As2B2GaN (space group P3m1) | PET-OMAD-S (machine-learned potential) | stiffness matrix element C44: 75.43 GPa | Poisson's ratio (Voigt–Reuss–Hill average): 0.212 | longitudinal acoustic velocity (polycrystalline average): 6.925 km/s | transverse elastic wave velocity in the polycrystal: 4.188 km/s | Θ_D (elastic): 585.7 K
InGaPSb (space group R3m) | MS2 | calculated energy band gap: 0.00 eV
Al3Ga3InP4Sb3 (space group Cm), +3% (001) biaxial strain | r2SCAN+SOC | calculated lowest direct band-gap energy E_dir: 0.650 eV
AsCsKMg2Sb (space group Imm2) | GGA-PBEsol | K_0: 20 GPa
AcLuO2Se (space group C2/m) | GGA-PBEsol | transverse elastic wave velocity in the polycrystal: 2.390 km/s | Θ_D (elastic): 297.2 K | reciprocal of the direction-averaged inverse hole effective mass: 1.102 m_e
PdSeSr2 (space group R-3m) | GGA-PBEsol | stiffness matrix element C13: 31.20 GPa | stiffness matrix element C33: 67.98 GPa | stiffness matrix element C44: 29.94 GPa | Poisson's ratio (Voigt–Reuss–Hill average): 0.276 | longitudinal acoustic velocity (polycrystalline average): 3.723 km/s | transverse elastic wave velocity in the polycrystal: 2.072 km/s
CLa4S2Se (space group P2/m) | GGA-PBEsol (remark: without LO-TO splitting) | top zone-centre optical mode: 327 1/cm
Na2YBiTe4 (space group P2/m), -2% biaxial strain in the (100) plane | r²SCAN | volume per atom: 31.7 Å³/atom
Bi2O6Te (space group Ccce) | EV93 | average high-frequency dielectric constant: 5.559 | n_∞ (orientational average): 2.358
AuInPd (space group Imma) | PET-OMat-S (machine-learned potential) | K_0: 90 GPa
CdIO2Sb (space group P2_1/m) | GGA-PBEsol | unit-cell parameter a: 6.818 Å | lattice parameter b: 4.036 Å | lattice constant c: 7.637 Å | theoretical density: 6.388 g/cm^3 | mean nearest-neighbour (NN) spacing: 2.273 Å | angle β between the conventional lattice vectors a and c: 103.5 deg
Ba2BeN2 (space group I4/mmm), +1.5% [100] uniaxial strain | HSE | calculated energy band gap: 1.57 eV
HgS2Zn (space group Pna2_1) | r²SCAN (remark: without LO-TO splitting) | top zone-centre optical mode: 323 1/cm
C3TiV5 (space group R3) | r²SCAN | electronic density of states near the Fermi level (within about 0.2 eV): 0.678 states/eV per atom
α-NbPd3, -1.5% (110) biaxial strain | r²SCAN | lowest zone-center optical phonon frequency (negative if imaginary): 146.8 1/cm
RhPt2Pd (space group P4/mmm) | HSE | volume per atom: 14.6 Å³/atom